Calculated properties

[optB88-vdW] PtNiTe2 (R3m), +2.25% biaxial strain in the (0001) plane: density of states within about 0.2 eV of the Fermi energy = 0.568 states/eV per atom, mean Fermi speed = 6.216 10⁵ m/s, energy relative to the unstrained structure = 9.943 meV/atom, average in-plane stress (σ_xx + σ_yy)/2 (tensile > 0) = 3.244 GPa
[GGA-PBE] FeCoPtNi (Pmmm, orthorhombic), -1.6% (001) biaxial strain: density of states within about 0.2 eV of the Fermi energy = 0.669 states/eV per atom, mean Fermi speed = 3.536 10⁵ m/s, spin polarization near E_F = -42.93 %, maximum atom-resolved spin moment = 2.884 μB, energy relative to the unstrained structure = 6.643 meV/atom, average in-plane stress (σ_xx + σ_yy)/2 (tensile > 0) = -5.324 GPa
[GGA-PBEsol] Li2AgSn (F-43m, cubic): density of states within about 0.2 eV of the Fermi energy = 0.260 states/eV per atom, mean Fermi speed = 10.21 10⁵ m/s
[PW91] Hf2Ru2VN5 (I4/mmm) (remark: doubtful: the cells may be in different spin or electronic states, so their differences needn't come from the stated change): density of states within about 0.2 eV of the Fermi energy = 0.565 states/eV per atom
[GGA-PBEsol] face-centered tetragonal indium: density of states within about 0.2 eV of the Fermi energy = 0.429 states/eV per atom, mean Fermi speed = 15.35 10⁵ m/s
[SCAN] TiCoCu2 (Pmmm, orthorhombic), +1.5% uniaxial deformation along [100] (remark: doubtful): density of states within about 0.2 eV of the Fermi energy = 0.602 states/eV per atom, mean Fermi speed = 3.410 10⁵ m/s, spin polarization near E_F = -39.74 %, maximum atom-resolved spin moment = 1.553 μB
[LDA] Pb2ZnS2Te (I4mm, tetragonal), at 6 GPa: density of states within about 0.2 eV of the Fermi energy = 0.212 states/eV per atom
[LDA] MnBiTe3 (C2/m, monoclinic) (remark: doubtful): density of states within about 0.2 eV of the Fermi energy = 0.249 states/eV per atom
[LDA] MnVN2Br2 (P-6m2, hexagonal), +1.5% (0001) biaxial strain: density of states within about 0.2 eV of the Fermi energy = 0.498 states/eV per atom, spin polarization near E_F = 17.61 %, maximum atom-resolved spin moment = 4.134 μB
[r²SCAN] CoFe (P-6m2, hexagonal), -1% (0001) biaxial strain: density of states within about 0.2 eV of the Fermi energy = 0.957 states/eV per atom, mean Fermi speed = 3.334 10⁵ m/s, spin polarization near E_F = -73.24 %, maximum atom-resolved spin moment = 2.781 μB, energy relative to the unstrained structure = 3.464 meV/atom, average in-plane stress (σ_xx + σ_yy)/2 (tensile > 0) = -4.954 GPa [experiment: unstrained Fe0.5Co0.5 (B2, Pm-3m): ordered moment = 3 μB (for Fe, ordered alloy, approximate value, polarised neutron diffraction)]
[RPBE] Co3NiC2 (Pm, monoclinic), +2.4% (001) biaxial strain: density of states within about 0.2 eV of the Fermi energy = 0.726 states/eV per atom, energy relative to the unstrained structure = 9.556 meV/atom, average in-plane stress (σ_xx + σ_yy)/2 (tensile > 0) = 6.249 GPa
[r2SCAN+rVV10] L12 MnNi3 (Pm-3m): density of states within about 0.2 eV of the Fermi energy = 0.466 states/eV per atom, spin polarization near E_F = -25.02 %, maximum atom-resolved spin moment = 3.554 μB [experiment: ordered moment = 3.2 μB (for Mn, ordered alloy)]
[GGA-PBE] Zr2TiNiSi4 (Pm, monoclinic), ε = -3% along [010], all other strain components zero: density of states within about 0.2 eV of the Fermi energy = 0.508 states/eV per atom, energy relative to the unstrained structure = 11.01 meV/atom, longitudinal stress in uniaxial tension (+) or compression (−) = -7.704 GPa
[GGA-PBEsol] CsCl-type ScCd: density of states within about 0.2 eV of the Fermi energy = 1.047 states/eV per atom, mean Fermi speed = 3.330 10⁵ m/s, polycrystalline shear modulus in the Voigt-Reuss-Hill approximation = 36.51 GPa, E_VRH = 94.69 GPa, elastic stiffness constant C11 = 98.19 GPa, elastic stiffness constant C12 = 67.41 GPa
[GGA-PBEsol] MnCo3PbGa3 (R3, rhombohedral), +1% (0001) biaxial strain (remark: doubtful): density of states within about 0.2 eV of the Fermi energy = 0.443 states/eV per atom, spin polarization near E_F = -20.63 %
[GGA-PBE] Pd5IrGeSi2 (Amm2): density of states within about 0.2 eV of the Fermi energy = 0.380 states/eV per atom
[GGA-PBE] TiTaNbMo3 (Cmm2): density of states within about 0.2 eV of the Fermi energy = 0.894 states/eV per atom
[r2SCAN+rVV10] sulfur hexachloride (Im-3m, cubic): density of states within about 0.2 eV of the Fermi energy = 0.777 states/eV per atom
[LDA] NaTl-type LiZn: density of states within about 0.2 eV of the Fermi energy = 0.291 states/eV per atom, mean Fermi speed = 10.34 10⁵ m/s
[revPBE] WBiI (P-6m2, hexagonal): density of states within about 0.2 eV of the Fermi energy = 0.960 states/eV per atom
[r²SCAN] B2NP (P-3m1): density of states within about 0.2 eV of the Fermi energy = 0.270 states/eV per atom, mean Fermi speed = 10.21 10⁵ m/s
[GGA-PBE] NiAuSn8 (C222, orthorhombic): density of states within about 0.2 eV of the Fermi energy = 0.382 states/eV per atom
[r²SCAN] Mo2Cr2CN3 (P3m1, trigonal), +1% (10-10) biaxial strain (remark: doubtful): density of states within about 0.2 eV of the Fermi energy = 0.467 states/eV per atom
[PW91] Mn2CuCoGe2 (P-6m2, hexagonal): density of states within about 0.2 eV of the Fermi energy = 0.714 states/eV per atom, spin polarization near E_F = -14.33 %, maximum atom-resolved spin moment = 2.801 μB